compound & system & method & remark & segregation energy from the sixth atomic layer to the fourth atomic layer (negative if favourable) [eV] \\
\hline
clean AlN(0001)-(2×2) surface with Al adatoms & neutral P atom on N's site, 1.00 nm² supercell & RPBE//r2SCAN+rVV10 & r2SCAN+rVV10 missed its lab check; includes a rearrangement of the surface & -0.60 \\